First-principles data

Hf2TiZrO8 (P-42m) by PW91 (remark: doubtful: it includes the strain energy of another functional's geometry) => ΔE_mix vs. P-42m Hf3ZrO8 and P-42m Ti3ZrO8 -29.00 meV/atom
HfTi2ZrO8 (P422) by PBEsol+U (remark: doubtful: the cell and its end members may not have kept one structure) => ΔE_mix vs. P-42m Hf3ZrO8 and P-42m Ti3ZrO8 -34.02 meV/atom